Task: estimate the HISS + transition-state theory with a kT/h prefactor result for regular O atom near the a-HfO2/a-In2O3 interface (6.5 Å into the amorphous In2O3 from interface 2, total charge +1, reaction: O-H → H on another O, sought towards the channel's middle) (remark: one path at one site in one model; may include a change elsewhere in the stack; not checked against measurements).
Answer: log10 of the ZPE-corrected reverse rate constant in s⁻¹ at 125 °C -3.0 and log10 of the ZPE-corrected reverse rate constant in s⁻¹ at 400 °C 3.7

Q: What does harmonic transition-state theory on r²SCAN+rVV10//rev-vdW-DF2 give for the reaction MoOCl2* → MoCl2* + O* on Mo(110) (remark: the same calculation in rev-vdW-DF2 missed its lab check on barriers; the saddle has no imaginary mode on a rigid slab)?
A: The log10 of the forward rate coefficient in s⁻¹ at 200 °C is 10.7, the log10 of the forward rate coefficient in s⁻¹ at 300 °C is 11.0, the log10 of the forward rate coefficient in s⁻¹ at 400 °C is 11.2 and the log10 of the site-normalized backward rate constant in s⁻¹ at unit coverages, 300 °C is 4.9.